Rh₂KRb₃O₆ (C2/m) was studied in DFT (r2SCAN), where its volume per atom equals 22 Å³ per atom.